Computed values

Compound  Symmetry  Case  lab value  Functional  Remark  Result
orthorhombic HfTiNb2N4  Pmm2, No. 25  -  -  DFT-PBEsol  -  near-Fermi-level density of states (DOS, window half-width ≈ 0.4 eV) 0.401 states/eV per atom
1T'-MoTe2  -  ultrathin sheet, thickness of 2 layers  -  PBE+D3(BJ)  -  energy of cleavage 0.61 J/m^2
In5GaPSb2As3  Cm  -  -  revPBE  doubtful: it includes the strain energy of another functional's geometry  ΔH_mix relative to In5GaPSb5 (Cm) and In5GaPAs5 (Cm) 10.58 meV/atom
trigonal SnGeSi  P3m1, No. 156  Bi(Ge) (next to 3 Ge and 1 Sn), 1/8 substitution  -  DFT-PBEsol  -  near-Fermi-level density of states (DOS, window half-width ≈ 0.4 eV) 0.139 states/eV per atom
monoclinic LiAg2  P2/m, No. 10  neutral Vac(Ag) (next to 10 Ag and 2 Li), 24-atom simulation cell, Li-rich chemical potentials  -  PET-OMAD-S (machine-learned potential)  -  formation energy E_f 0.87 eV
tetragonal SrLaBi  I4/mmm, No. 139  (100)-oriented surface, 4.9 Å thick film  -  DFT-r2SCAN  -  work function φ 2.76 eV
monoclinic MgZn3O4  Pm, No. 6  neutral Vac(Mg), 32-atom host supercell, chemical potentials taken from the elemental phases  -  MACE-MPA-0 (machine-learned potential)  -  formation energy E_f 6.70 eV
monoclinic ZrSn2S6  C2/m, No. 12  ultrathin sheet, thickness of 2 layers  -  GLLB-SC  -  electron effective mass m* 0.71 m_0
CoAg  R-3m  (11-20) surface, 8.1 Å film  -  EAM (force field)  -  specific surface energy 1.31 J/m^2
orthorhombic GaAl2As3  Imm2, No. 44  (010)-oriented surface, 6.0 Å thick film  -  PET-OMat-S+D3(BJ) (machine-learned potential)  -  specific surface energy 1.00 J/m^2
orthorhombic KIF4  Fmmm, No. 69  S(I), 1/4 substitution  -  SCAN  -  total magnetic moment per cell 1 μB; largest local spin magnetic moment μ_spin 0.448 μB
rhombohedral Ru4GeSi3  R3, No. 146  neutral Vac(Ge), supercell of 32 atoms  -  DFT-PBE  -  mean outward NN displacement Δr around the defect -0.068 angstrom; displacement d_max of the most displaced host atom 0.138 angstrom
Cu  -  neutral Vac(Cu), 27-atom host supercell, chemical potentials taken from the elemental phases  Cu (fcc, Fm-3m): vacancy formation energy 1.27 eV (quenching)  DFT-PBE  -  formation energy E_f 0.92 eV
rutile HfO2  P42/mnm, No. 136  (001)-oriented surface, 9.6 Å thick film  HfO2 (phase not stated): electron affinity 2.5 eV  DFT-PBEsol  -  electron affinity 2.12 eV
cubic Li8S3O  Pm-3m, No. 221  P(O), 1/4 substitution  -  DFT-PBE  -  total magnetic moment per cell 0.999 μB; largest local spin magnetic moment μ_spin 0.275 μB
monoclinic HfSn3O8  C2/m, No. 12  -  -  DFT (LDA)  -  lattice parameter a 9.491 angstrom; b-axis lattice constant 6.394 angstrom; unit cell dimension c 4.745 angstrom; calculated density 7.643 g/cm^3; mean nearest-neighbour distance 2.048 angstrom; conventional-cell β 90.15 deg